When HgCdP4N8 [P-4] is calculated with PET-OMAD, Reuss's bound at 300 K (on a structure that the potential relaxed and DFT didn't), the Reuss bulk modulus at 300 K by a learned potential is 167 GPa.